Calculated properties

Crystal & Case & Theory & Remark & Result \\
\hline
surface-bound Al(N(CH₃)₂)3 on IrAl (110), Al/Ir-terminated & - & r2SCAN+rVV10//rev-vdW-DF2 & the same calculation in rev-vdW-DF2 missed its lab check & binding energy to the surface (negative if bound) -3.18 eV; reaction energy to form it from solid aluminum and gaseous CH₄, NH₃ and H₂ 2.54 eV \\
Mo(C6H6)2 adsorbed on bare W(110) & coverage 0.88 per nm², intact & rev-vdW-DF2 & the same calculation in r2SCAN+rVV10 missed its lab check; partly dissociated, with a bond stretched by over 18% & ΔE_ads (negative means binding) -3.35 eV \\
InMe3 adsorbed on bare CoSi2(111), ending in a Si-Co-Si trilayer & not dissociated, surface concentration 0.91E14 cm-2 & r2SCAN+rVV10 & not checked against measurements; at best metastable, as a reacted form is lower in r2SCAN+rVV10 & ΔE_ads (negative means binding) -0.87 eV \\
ZrCp(NMe2)3 adsorbed on amorphous SiO2 with 4.1 OH per nm² & not dissociated, surface concentration 0.69E14 cm-2 & r2SCAN+rVV10 & this method missed its lab check; one small patch, and a learned potential made the glass; the surface is metastable, as it has a lower form; at best metastable, as a reacted form is lower in r2SCAN+rVV10 & ΔE_ads (negative means binding) -1.38 eV \\